{"compound": "Ag₅RhCo₆Al₄", "space_group": "Fmm2", "method": "DFT-r2SCAN", "remark": "doubtful: it relaxed to a cell whose proportions differ from the given one's by over 8%", "density of states within about 0.4 eV of the Fermi level [states/eV per atom]": 0.524, "spin polarisation near the Fermi level [%]": -33.44, "largest spin moment on one atom [μB]": 1.982}
{"compound": "AgInSe₂", "space_group": "R3̄m", "method": "HSE12", "density of states within about 0.4 eV of the Fermi level [states/eV per atom]": 0.165}
{"compound": "TiPd4Al3", "space_group": "R-3m", "system": "Sn substituting for Al (site 1 of 2), 1 in 12", "method": "AM05", "density of states within about 0.4 eV of the Fermi level [states/eV per atom]": 0.570}
{"compound": "Y₅RhAu₄", "space_group": "P4/mmm", "system": "neutral antisite Y on the Au sublattice (YAu) (8-fold site), 40 atoms/cell", "method": "BLYP", "density of states within about 0.4 eV of the Fermi level [states/eV per atom]": 0.785}